Formula & Space group & Theory & Cell volume per atom [Å3/atom] \\
\hline
InAlAsSb & Pmm2 & GGA-PBE & 29.4 \\